Calculated properties

crystal	symmetry	system	theory	result
MgZnGaS3Cl	No. 6	(001)-oriented surface	DFT (r2SCAN)	surface energy σ 0.05 J/m2
Ta4Ni3IrPt4	No. 6	-	DFT (r2SCAN)	V/N 14.9 Å³/atom
AlPoI	No. 14	-	r²SCAN+rVV10	shear modulus of elasticity 9 GPa; modulus of elasticity 23 GPa
Sc2Zr5S13	No. 2	(001)-oriented surface	r²SCAN+rVV10	ionization potential 6.19 eV
Co3NiSi4	No. 6	-	DFT (r2SCAN)	shear modulus of elasticity 120 GPa; modulus of elasticity 298 GPa
Hf5Au4	No. 139	-	DFT (r2SCAN)	V/N 19.7 Å³/atom
CaNi(CO3)2	No. 148	-	r²SCAN+U+rVV10	shear modulus of elasticity 48 GPa; modulus of elasticity 127 GPa
BaSr4Ni	No. 15	-	DFT (r2SCAN)	V/N 48.1 Å³/atom